Calculated properties

[DFT (r2SCAN)] ErO(OH) (space group P21/m): elastic constant (C44) = 50.8 GPa, elastic constant (C55) = 64.0 GPa, elastic constant (C66) = 94.0 GPa, elastic constant (C15) = 6.3 GPa, elastic constant (C25) = 11.2 GPa, elastic constant (C35) = -11.1 GPa
[DFT (r2SCAN)] TaVRh (space group P4mm): interband ε2 (0.5 eV) = 72, interband ε2 (0.75 eV) = 46, interband ε2 (1 eV) = 52, interband ε2 (1.25 eV) = 45, interband ε2 (1.5 eV) = 38, interband ε2 (2 eV) = 30
[DFT (r2SCAN)] CaCo2BP (space group I4mm, No. 107): interband ε2 (3 eV) = 8.4, interband ε2 (5 eV) = 7.0
[DFT (r2SCAN)] Mg3Cu2Al (space group Fd-3m, No. 227): energy of formation = -0.19 eV per atom